According to transition-state theory on r2SCAN+rVV10, the reaction [C6H5N]H* + Ta(NMe2)5 → [C6H5N]Ta(NMe2)4* + HNMe2 (Ta(NMe2)5 = pentakis(dimethylamido)tantalum) at a full inhibitor layer of aniline (bound by aniline → C6H6N* + ½ H2; 2.7 per nm²) on pristine W(110) (in-plane cell area 1.48 nm², pressure of the gas 10 Pa) (remark: not checked against measurements; with estimated vibrations) has a log10 of the net rate per site in s⁻¹ at 150 °C, ignoring competing reactions of -16.2, a log10 of the net rate per site in s⁻¹ at 250 °C, ignoring competing reactions of -14.3 and a log10 of the net rate per site in s⁻¹ at 350 °C, ignoring competing reactions of -13.0.

According to r2SCAN+rVV10, the reaction Ru(acac)2(CO)2 → C12H13O6Ru* + H* (by C-H scission, with the H going to the surface's N; Ru(acac)2(CO)2 = bis(acetylacetonato)dicarbonylruthenium) at a full inhibitor layer of aniline (bound by aniline → C6H6N* + ½ H2; 4.5 per nm²), less one molecule per cell, on bare TiN(100) (1.78 nm² cell) (remark: an unconfirmed saddle) has a q_Bader of the reacting Ti atom at the transition state of 1.90 e, a q_Bader of the reacting N atom at the transition state of -1.71 e, a q_Bader of the reacting C atom at the transition state of -0.42 e and a q_Bader of the reacting H atom at the transition state of 0.36 e.

According to transition-state theory on rev-vdW-DF2//r2SCAN+rVV10, tricarbonyl(trimethylenemethane)ruthenium adsorbed on a full inhibitor layer of aniline (bound by aniline → C6H6N* + H*; 2.7 per nm²), less one molecule per cell, on bare amorphous Al₂O₃ substrate (in-plane cell area 1.11 nm², pressure of the gas 10 Pa) (remark: not checked against measurements; one patch of a glass that a learned potential made; with estimated vibrations) has a log10 θ_eq of the intact molecule at 250 °C, neglecting reactions of -6.3.

At the r2SCAN+rVV10 level, the reaction Ru(chd)(CO)3 → Ru(chd)(CO)2* + CO* (Ru(chd)(CO)3 = tricarbonyl(1,3-cyclohexadiene)ruthenium) at a full inhibitor layer of acetic acid (bound by AcOH → C2H3O2* + ½ H2; 6.7 per nm²), less one molecule per cell, on pristine Cu(111) (1.48 nm² of surface per supercell) (remark: an unconfirmed saddle) shows a reacting Ru–C bond distance at the saddle point of 2.72 Å and a reacting C–Cu bond distance at the saddle point of 3.86 Å.

At the transition-state theory on HSE06-D3(BJ)//r2SCAN+rVV10 level, the reaction C6H6O3P* + H* → PhPO3H2 at a full inhibitor layer of phenylphosphonic acid (bound by PhPO3H2 + OH* → PC6H6O3* + H2O; 3.4 per nm²) on amorphous SiO₂ film surface with an areal OH density of 4.1/nm² (1.45 nm² of surface per supercell) (remark: r2SCAN+rVV10 missed its lab check on layers' densities and losses; one patch of a glass that a learned potential made; the loss may only thin the layer; the saddle may be that of another motion; the slab has a lower form) shows a log10 of the net rate per site in s⁻¹ at 150 °C, ignoring competing reactions of -22.9, a log10 of the net rate per site in s⁻¹ at 250 °C, ignoring competing reactions of -14.5, a log10 of the net rate per site in s⁻¹ at 350 °C, ignoring competing reactions of -8.9 and a log10 of the net rate per site in s⁻¹ at 450 °C, ignoring competing reactions of -4.8.

At the optB88-vdW//r2SCAN+rVV10 level, the reaction TiBr4 → TiBr3* + Br* at a full inhibitor layer of aniline (bound by aniline → C6H6N* + ½ H2; 1.9 per nm²), less one molecule per cell, on pristine Ru(0001) (1.57 nm² of surface per supercell) (remark: not checked against measurements; from a constrained structure, not a true saddle) shows a saddle-point energy relative to the isolated reactants of -3.45 eV and a shift of the transition-state energy by the inhibitor, inhibited less uninhibited surface, each at its best site of 0.14 eV.

According to transition-state theory on rev-vdW-DF2//r2SCAN+rVV10, H2O adsorbed on a full inhibitor layer of acetic acid (bound by AcOH → C2H3O2* + ½ H2; 7.2 per nm²) on pristine Pt(111) (in-plane cell area 1.67 nm², pressure of the gas 10 Pa) (remark: r2SCAN+rVV10 missed its lab check on layers' densities and losses; includes a rearrangement of the surface) has a log10 θ_eq of the intact molecule at 250 °C, neglecting reactions of -7.4.

According to transition-state theory on HSE06-D3(BJ)//r2SCAN+rVV10, the reaction MoO2Cl2 → MoO2Cl* + Cl* on amorphous HfO2 with 6.7 F per nm² (1.19 nm² cell, gas at 10 Pa) (remark: r2SCAN+rVV10 missed its lab check on sticking probabilities; includes a rearrangement of the surface; one patch of a glass that a learned potential made; the slab has a lower form; with estimated vibrations) has a log10 of the rate constant from the adsorbed state in s⁻¹ at 250 °C of -2.7.

According to r2SCAN+rVV10, the reaction N-H* + HfCl4 → N-HfCl3* + HCl at a full inhibitor layer of octylphosphonic acid (bound by OctPO3H2 + NH2* → PC8H18O3* + NH3; 4.3 per nm²), less one molecule per cell, on amorphous Si3N4 with 4.3 NH2 and 4.3 NH per nm² (1.16 nm² cell) (remark: not checked against measurements; its edge-sharing tetrahedra may be unusually reactive; one patch of a glass that a learned potential made; the reference layer relaxed to a lower form; the slab has a lower form) has a saddle-point energy relative to the isolated reactants of 1.02 eV, an activation barrier relative to the adsorbed state of 1.39 eV, a shift of the transition-state energy by the inhibitor, inhibited less uninhibited surface, each at its best site of 2.31 eV, an energy of the adsorbed products relative to the separated reactants of 0.98 eV and a reaction energy including product desorption, relative to the separated reactants of 0.96 eV.

According to r2SCAN+rVV10, the reaction Mo(C6H6)* + H2 → MoH(C6H6·H)* on hydroxylated monoclinic ZrO2(-111), with 4.5 bridging OH per nm², carrying the product of Mo(C6H6)2 → Mo(C6H6)* + C6H6 (1.33 nm² of surface per supercell) (remark: a structure isn't fully relaxed; the precursor's own reaction is doubtful) has a length of the H-C bond created by the reaction, measured in the product of 1.09 Å and a length of the Mo-H bond created by the reaction, measured in the product of 1.84 Å.

At the r2SCAN+rVV10 level, RuO4 adsorbed on H-terminated Si(110) (one H per top-layer Si atom) (1.25 nm² of surface per supercell) (remark: a lower, reacted state exists; an electron probably moves on adsorption) shows a shift in the slab cell's dipole moment caused by adsorption (positive end towards vacuum counted as positive) of -0.22 e Å, a vibrational zero-point term in the adsorption energy of 0.00 eV and a harmonic adsorption entropy at 250 °C and 1 bar of -131 J/(mol K).

At the optB88-vdW//r2SCAN+rVV10 level, the reaction O-H* + Ru(tmm)(CO)3 → O-Ru(CO)3(tmm·H)* (Ru(tmm)(CO)3 = tricarbonyl(trimethylenemethane)ruthenium) on Si₀.₅Ge₀.₅(100) with Si–Ge dimers each carrying OH on the Si and H on the Ge, the OH alternating sides along the row (1.22 nm² of surface per supercell) (remark: r2SCAN+rVV10 missed its lab check on barriers; a lower path may exist; one random arrangement of the alloy; the saddle covers only part of the step; the saddle may be that of another motion) shows an activation barrier relative to the adsorbed state of 0.96 eV and a saddle-point energy relative to the isolated reactants of 0.23 eV.

According to optB88-vdW//r2SCAN+rVV10, tris(tert-butoxy)(hydroxy)silane adsorbed on a full inhibitor layer of aniline (bound by aniline → C6H6N* + ½ H2; 2.6 per nm²), less one molecule per cell, on bare Mo(110) (1.54 nm² cell) (remark: not checked against measurements) has a molecular adsorption energy (negative if bound) of -1.58 eV.

At the transition-state theory on r2SCAN+rVV10 level, the reaction O-H* + Ru(tmm)(CO)3 → O-Ru(CO)3(tmm·H)* (Ru(tmm)(CO)3 = tricarbonyl(trimethylenemethane)ruthenium) at a full inhibitor layer of butanethiol (bound by BuSH + OH* → C4H9S* + H2O; 5.7 per nm²), less one molecule per cell, on wurtzite CoO(0001) with 5.7 bridging OH per nm² (a model of native cobalt oxide) (in-plane cell area 1.40 nm², pressure of the gas 10 Pa) (remark: not checked against measurements; a higher saddle may lie on the way; from a constrained structure, not a true saddle; other bonds change too; with estimated vibrations) shows a log10 of the net rate per site in s⁻¹ at 150 °C, ignoring competing reactions of -30.8, a log10 of the net rate per site in s⁻¹ at 250 °C, ignoring competing reactions of -25.0 and a log10 of the net rate per site in s⁻¹ at 350 °C, ignoring competing reactions of -21.5.

At the transition-state theory on optB88-vdW//r2SCAN+rVV10 level, the reaction [C4H9S]* + Ru(tmm)(CO)3 → [C4H9S]Ru(tmm)(CO)2* + CO (Ru(tmm)(CO)3 = tricarbonyl(trimethylenemethane)ruthenium) at a full inhibitor layer of butanethiol (bound by BuSH + OH* → C4H9S* + H2O; 4.1 per nm²) on amorphous MoO3 with 4.1 OH per nm² (a model of molybdenum's native oxide) (1.46 nm² cell, gas at 10 Pa) (remark: not checked against measurements; from a constrained structure, not a true saddle; one patch of a glass that a learned potential made; with estimated vibrations) shows a log10 of the net rate per site in s⁻¹ at 150 °C, ignoring competing reactions of -16.5, a log10 of the net rate per site in s⁻¹ at 250 °C, ignoring competing reactions of -13.3 and a log10 of the net rate per site in s⁻¹ at 350 °C, ignoring competing reactions of -11.0.